Within LAK on r2SCAN geometries, a Zn atom (bonded to 4 O; 3.34 Å from the defect) at an O vacancy (charge 0; the missing O was bonded to 3 In and 1 Zn; nearest metals In at 1.5 Å, In at 2.0 Å, Zn at 2.8 Å, In at 2.8 Å and In at 3.3 Å) in InGaZnO₄ (amorphous, low density, 5.24 g/cm³) (remark: such values missed their lab check; a learned potential made the glass) is found to have a quadrupole coupling C_Q of ⁶⁷Zn of -22.7 MHz.